DFT results

LC-ωPBE-D3(BJ)/SMD//B3LYP-D4 with no outer waters and a literature proton hydration energy gives the aqueous half-reaction [Te(OH)6] + 2 e⁻ ⇌ [TeO2(OH)2]²⁻ + 2 H2O (remark: the same calculation in ωB97M-V/SMD missed its lab check; the method's mean absolute error on like measurements is 0.44 V) a standard reduction potential vs SHE of 0.03 V.

transition-state theory on r²SCAN+rVV10 predicts that tetrakis(dimethylamido)hafnium adsorbed on a full inhibitor layer of hexafluoroacetylacetone (enol) (bound by Hhfac → C5HO2F6* + ½ H2; 2.7 per nm²), less one molecule per cell, on clean copper (111) surface (1.48 nm² supercell) (remark: not checked against measurements; the inhibitors move aside, over an unknown barrier; with estimated vibrations) has a Arrhenius activation energy of molecular desorption (250 °C) of 1.06 eV, a log10 of the prefactor of molecular desorption in s⁻¹ (250 °C) of 19.1, a log10 of the rate constant of molecular desorption in s⁻¹ (150 °C) of 6.5, a log10 of the rate constant of molecular desorption in s⁻¹ (250 °C) of 8.9 and a log10 of the rate constant of molecular desorption in s⁻¹ (350 °C) of 10.5.

r²SCAN+rVV10 predicts that the reaction O-H* + (O)2GaEt* → (O)3Ga* + C2H6 (later ligand exchange; following O-H* + GaEt3 → O-GaEt2* + C2H6 and then O-H* + O-GaEt2* → (O)2GaEt* + C2H6; the grafted Ga is bonded to two O of the surface) on non-crystalline SiO2 with 4.1 surface OH per nm² (1.45 nm² surface cell) (remark: one patch of a glass that a learned potential made) has a zero-point correction to the activation barrier of -0.14 eV.

r²SCAN+rVV10 gives initially bare β-Si3N4(10-10) after 0.8 substitutions per nm², each of 3 O for 2 N (1.32 nm² surface cell) (remark: a rebuilt layer, which a real surface needn't reach; from a provisional projection) a mean O-Si ICOHP (added O bonded to 2 Si) of -8.47 eV and a mean O-Si bond order ICOBI (added O bonded to 2 Si) of 0.75.

r2SCAN meta-GGA gives Nb on In's site in bixbyite In2O3 (Ia-3) (C2-symmetric In site, charge +2) a displacement of Nb from the lattice site of 0.03 Å.

r²SCAN+rVV10 predicts that the reaction Si-O + HF → Si-F + H-O of one molecule with one Si-O bond in organosilicate glass (SiCOH) with 25% of its bridges as Si-CH2-Si (Si32C16O48H32 model) (final state, one site selected for a low TS, site geometry: d(Si–O) = 1.62 Å, ∠Si–O–Si = 127°, neighbors: 3 O + 1 C (attacked Si), 2 Si (leaving O)) (remark: the glass is a bond-switching model; the attacked bond doesn't fully break) has a distance from the attacked Si to the leaving O of 1.78 Å, a distance from the attacked Si to the molecule's F of 1.71 Å, a distance from the molecule's F to the transferred H of 2.08 Å and a distance from the leaving O to the transferred H of 1.00 Å.

r2SCAN meta-GGA predicts that Si-doped wurtzite Al0.67Sc0.33N with Si on 18.8% of cation sites and charge-compensating vacancies on 6.25% of cation sites (cell and ions relaxed to zero stress, single Al20Sc16Si9N48 SQS cell) (remark: the same calculation in r2SCAN+rVV10 missed its lab check) has an electromechanical coupling kt² of 19.2 %.

r2SCAN meta-GGA predicts that the Na_Hf defect in baddeleyite-type HfO2 (net magnetization 3 μB (q = +2), 2 μB (q = +1)) (remark: the spin is unsure; the same atoms are lower as another defect; one charge would lose its carrier to a band; the host also self-traps holes; from an extrapolated curve; such barriers missed their lab check, and real ones can be far lower) has a classical capture barrier from the configuration-coordinate curves (hole capture at charge +1) of 0.32 eV and a Marcus capture barrier (hole capture at charge +1) of 0.32 eV.

harmonic transition-state theory on RPBE//rev-vdW-DF2 predicts that the reaction CH2C(C)CH2* → CH2C(C)CH* + H* on Mo(111) has a log10 of the forward rate constant in s⁻¹ (200 °C) of 8.7, a log10 of the forward rate constant in s⁻¹ (300 °C) of 9.5, a log10 of the forward rate constant in s⁻¹ (400 °C) of 10.0 and a log10 of the backward rate constant in s⁻¹ (300 °C, per site at unit coverages) of 5.6.

DFT (PBEsol) predicts that polar orthorhombic (Pca21) Hf0.5Zr0.5O2 with Te on 6.25% of the cation sites (stress-free, one quasi-random Hf15Zr15Te2O64 cell, single domain, axis 1 the long one and 3 along the polarization as counted from fluorite) (remark: not checked against measurements) has an elastic constant C11 of 361 GPa, an elastic constant C22 of 367 GPa, an elastic constant C33 of 360 GPa, an elastic constant C23 of 125 GPa, an elastic constant C13 of 114 GPa and an elastic constant C12 of 147 GPa.

LAK on r²SCAN geometries predicts that an O atom (bonded to 2 In and 2 Zn at 1.93 to 2.37 Å) in a-In–Ga–Zn–O with cation ratio In:Ga:Zn = 4:1:1 (pristine, quenched model 1) (remark: such values missed their lab check; a learned potential made the glass) has a quadrupole coupling C_Q of ¹⁷O of -1.44 MHz.

r²SCAN ΔSCF on r²SCAN+rVV10 geometries predicts that a surface Ru atom (bonded to O and 9 Ru, and to F of the adsorbate; 1.1 Å below the adsorbate-free surface's top heavy atom) beside intact adsorbed MoF6 on Ru(0001)-p(2×2)-O (θ = 1/4, hcp sites) (adsorbate coverage of 0.99 per nm²) (remark: its lab check passed, but had no case like this; partly dissociated, with a bond stretched by over 18%) has a core-level Ru 3d5/2 binding energy (from the Fermi level, calibrated to one measured line) of 280.25 eV, a core-level Ru 3d5/2 binding-energy shift (relative to the substrate's own line) of 0.26 eV, an initial-state part of the Ru 3d5/2 shift (relative to the substrate's own line) of 0.31 eV and a final-state (screening) part of the Ru 3d5/2 shift (relative to the substrate's own line) of -0.05 eV.

r²SCAN+rVV10 predicts that 2H-MoSe2 (monolayer, free-standing), defect: CN_Se (remark: not checked against measurements) has a formation energy when neutral (from graphite, N2 gas and solid Se) of 3.22 eV.

r2SCAN meta-GGA gives an O atom (bonded to 2 Ga and 1 Zn; 3.70 Å from the defect) at interstitial H (charge -1; as a hydroxyl; nearest metals Zn at 2.6 Å, In at 2.7 Å, In at 2.7 Å, Ga at 3.0 Å and Ga at 3.3 Å) in low-density amorphous InGaZnO4 (5.24 g/cm³) (remark: not checked against measurements; a learned potential made the glass; metals trap two of the electrons, and in HSE06 such forms are almost never as stable as charge +1; includes a lasting rearrangement of the glass; without the cell's charged background, about 0.2 eV higher per unit of positive charge; with the core hole its sign may differ) an initial-state O 1s binding-energy shift (relative to its element's mean in the defect-free film) of 0.18 eV and an initial-state O 1s binding-energy shift (relative to the same atom without the defect) of 0.18 eV.

DFT (PBEsol) predicts that the band of the bend of OH bonded to two Al (the 3rd highest in wavenumber of 4 such; 2 modes per cell) at the reacting site after the step O-H* + MoOCl4 → O-MoOCl3* + HCl on OH-terminated α-Al2O3(0001) with 15.3 bridging OH nm⁻² (cell area 1.4 nm²) (remark: not checked against measurements; the product may have lower forms; less sure, as it couples to atoms that were held) has an infrared intensity (per cell, field normal to the surface) of 44 km/mol.

RPBE//rev-vdW-DF2 gives HCO adsorbate on Ru/Si-terminated RuSi(110) in the CsCl structure (remark: the same calculation in rev-vdW-DF2 missed its lab check) a formation energy (against CH4(g), H2O(g) and H2(g)) of 2.31 eV.

DFT (PBEsol) gives the Ru_Ga defect in GaAs (defect charge of +1) (remark: from a small supercell, whose images affect the defect strongly) a distance from Ru to As (the 4 nearest As) of 2.36 Å and a stretching force constant between Ru and As (the 4 nearest As) of 9.5 eV/Å².

HSE06 hybrid DFT predicts that defect complex of an oxygen vacancy and an added fluorine atom near the a-Al2O3/a-In3GaZn2O8 heterointerface (1.3 Å from interface 1 on the amorphous In3GaZn2O8 side) (remark: one site in one model; a nearby site is lower; a lower state of another sort isn't counted; a lower structure may be missing; not checked against measurements) has a passivation reaction energy (negative if exothermic) exchanging atoms with F2 molecules (Fermi level at mid-gap of amorphous In3GaZn2O8) of -3.09 eV and a passivation reaction energy (negative if exothermic) from HF, releasing 1/2 H2 (Fermi level at mid-gap of amorphous In3GaZn2O8) of -0.18 eV.

DFT (PBEsol) gives a 4-atom Ir cluster on monolayer WSe2 (lowest form found, unreacted with the surface) (remark: the same calculation in r2SCAN+rVV10 missed its lab check; rests on an intact structure that is metastable against reacting with the surface) an energy to split into adsorbed clusters of 2 and 2 atoms of 3.75 eV.

r²SCAN+rVV10 gives wurtzite AlN with Mg on 16.7% of the cation sites and V on 8.33% of the cation sites (stress-free, one quasi-random Al36Mg8V4N48 cell, single domain) (remark: not checked against measurements) a piezoelectric constant e33 of 1.62 C/m², a piezoelectric constant e31 of -0.54 C/m², a piezoelectric constant e15 of -0.24 C/m² and a piezoelectric constant e31,f of a clamped film of -1.15 C/m².

r²SCAN with HSE06 band edges gives the I_Ge defect in zinc-blende Ge0.5Si0.5 a zero phonon line (electron capture at charge +2) of 0.76 eV, a relaxation energy (electron capture at charge +2) of 0.06 eV and an emission width at 300 K (electron capture at charge +2) of 0.13 eV.

DFT (PBEsol) gives a SrTiO3/SrZrO3 superlattice (perovskite structure, (110) orientation) (layer thicknesses of 1 and 1 cation planes, stress-free P21 structure) (remark: not checked against measurements) a theoretical band gap of 2.80 eV.

rev-vdW-DF2 predicts that the reaction CHCCH* → CHC* + CH* on Si-terminated hexagonal MoSi2(10-11) (remark: not checked against measurements) has a reaction energy (each species adsorbed separately) of 0.28 eV.

DFT (PBEsol) gives wurtzite AlN with Zn on 25% of the cation sites and Zr on 25% of the cation sites (stress-free, one quasi-random Al24Zn12Zr12N48 cell, uniform polarization reversal through the layered hexagonal structure) (remark: the same calculation in r2SCAN+rVV10 missed its lab check; real films switch at far lower fields) an intrinsic coercive field from the path's steepest slope (forward) of 12.1 MV/cm and an intrinsic coercive field from the path's steepest slope (backward) of 12.8 MV/cm.